Calculated properties

Within RPBE//r²SCAN+rVV10, the etch step (*Si)(*SiH)SiF2 + HF(g) + NH3(g) → (*SiH)SiF3 + *SiH + NH3(g) (HF breaking the Si-Si back bond, with NH3 as the proton's relay; once the site has reacted with 1 HF) on H-terminated Si(110) (one H per surface Si atom) (supercell cross-section 1.25 nm²) (remark: r2SCAN+rVV10 missed its lab check on barriers) is found to have an activation barrier relative to the adsorbed reactants of 0.24 eV. The etch step (*CH2)SiF2(CH3) + HF(g) + NH3(g) → *CH3 + NH3(g) + SiF3(CH3)(g) (HF breaking the last Si-C back bond, with NH3 as the proton's relay) on hydroxylated (101) face of α-cristobalite (SiO2) bearing 4.9 Q³ silanols per nm² (supercell cross-section 1.63 nm²) was studied in HSE06-D3(BJ)//r²SCAN+rVV10 with a CCSD(T) cluster correction (remark: r2SCAN+rVV10 missed its lab check on barriers; a higher saddle may lie on the way; a proton is already shared or passed in the adsorbed state; the saddle covers only a later part of the step), where its activation barrier relative to the adsorbed reactants equals 1.79 eV. Within HSE06-D3(BJ)//r²SCAN+rVV10, the etch step COF2(g) → COF (on 1 N) + F (on 1 Si) (COF2 breaking its C-F bond) on clean (10-10)-oriented β-Si3N4 surface (supercell cross-section 1.32 nm²) (remark: not checked against measurements; a higher saddle may lie on the way; a lower path may exist) is found to have an activation barrier relative to the adsorbed reactants of 0.89 eV, a transition-state energy relative to the separated reactants of -0.06 eV and a reverse activation energy of 1.83 eV.